{"compound": "Ni2Co3Rh", "space_group": "P3m1", "system": "(11-20) surface plane, 5.1 Å film", "method": "DFT (PBEsol)", "work function [eV]": 4.62}
{"compound": "stannite SnHgCu2Se4", "space_group": "I-42m", "system": "niobium on the tin site, 1 in 4", "method": "DFT (r2SCAN)", "remark": "doubtful: the moment doesn't fit the electron count, so bands are partly filled on this k-mesh", "net spin moment of the cell [μB]": 0.557, "largest spin moment on one atom [μB]": 0.366}
{"compound": "TiAu8", "space_group": "I4/mmm", "method": "DFT (r2SCAN)", "formation energy [eV/atom]": -0.11}
{"compound": "SnPb2S3", "space_group": "Pmmn", "system": "(010) surface plane, 12.4 Å film", "method": "DFT (r2SCAN)", "ionization energy [eV]": 4.33}